Simulation summary

* SbNO (Cc), -0.5% biaxial strain in the (001) plane: r²SCAN calculated band gap 1.8 eV
* Mg2IrPtCu4 (I4/mmm): HSEsol calculated band gap 0.0 eV
* GeSi5N8 (F-43m), at 2 GPa: DD-r2SCANH calculated band gap 5.5 eV
* Mg2Cd2HgSe5 (Imm2): HSE calculated band gap 1.9 eV
* HgHfF6 (R-3): HSE calculated band gap 5.8 eV
* Mg2SSe (R-3m), -0.5% (0001) biaxial strain: evGW0@r2SCAN calculated band gap 3.6 eV
* PbSe2 (I4/mcm), -0.75% (001) biaxial strain: r²SCAN (remark: doubtful: the gap is so narrow that the bands may be crossed or inverted) calculated band gap 0.1 eV
* TaMo4 (I4/m), +2.4% biaxial strain in the (001) plane: HSE calculated band gap 0.0 eV
* Ti3Co2PtGe3 (R32): SCAN+rVV10 calculated band gap 0.0 eV
* Hg2MgSeTe2 (Cm): HSEsol calculated band gap 0.7 eV
* CSi7 (R3m): DFT-LDA calculated band gap 0.0 eV
* ε-Co3N, biaxially strained by -2.25% in the (11-20) plane, cell otherwise fixed: HISS (remark: doubtful: the cell isn't fully relaxed) calculated band gap 0.0 eV